Within DFT-PBEsol, VCr7Fe intermetallic (space group Fmm2) is found to have an enthalpy of formation of 0.0 eV/atom. Within DFT-HSE06, the (001) surface plane of Ti5TaRu6 intermetallic (space group Immm) (6.5 Å thick layer) is found to have a computed bandgap energy of 0.0 eV. Within DFT-r2SCAN, Rh2Co5Ni intermetallic (space group R3m) is found to have a net magnetic moment μ of 1.4 μ_B/atom. Within DFT-r2SCAN, the (110) surface of NbRh2Al3 (space group P4/mmm) (8.3 Å film) is found to have an avg. NN distance r_NN of 2.558 Å, a slab thickness between the outermost nuclei of 6.440 Å and a shortest interatomic distance of 2.483 Å. A freestanding sheet of SnPt3S2Se6 was studied in DFT (LDA) (remark: doubtful), where its electron affinity χ equals 4.9 eV. The (311) surface plane of β-magnesium silicide (5.7 Å thick layer) was studied in N12, where its E_vac − E_F equals 4.2 eV. the vanadium gallium carbide V2GaC (space group R-3m) was studied in PET-MAD-S 1.6 (machine-learned potential), where its elastic constant C44 equals 104.2 GPa, its Poisson's ratio ν_H in the Hill approximation equals 0.219, its isotropic aggregate V_P equals 6.689 km s⁻¹, its S-wave velocity of the polycrystalline material equals 4.013 km s⁻¹ and its Debye temperature from elastic constants equals 579.4 K. Within DFT-PBEsol, Mo at the Si position (MoSi) in tantalum disilicide (TaSi2) (space group P3_212) (on 1 of 18 sublattice sites) is found to have a density of states within about 0.4 eV of the Fermi energy of 0.354 states/eV per atom. Within DFT-HSE06, the (110) surface of Pt4AuCu (space group P4/mmm) (9.8 Å film) is found to have an E_vac − E_F of 5.5 eV. Within SCAN+rVV10, the osmium indium oxide OsInO4 (space group P2_1/c) is found to have a computed bandgap energy of 0.0 eV. A neutral Pd-on-Lu antisite in LuPdAs (space group P31m) (27-atom cell, from the pure elements) was studied in DFT-r2SCAN, where its formation energy equals 3.1 eV. ZrTi2GeO8 (space group Cmm2) was studied in HSE12s, where its computed largest spacing between adjacent energy levels near the Fermi level equals 3.591 eV and its computed HOMO-LUMO gap equals 3.591 eV.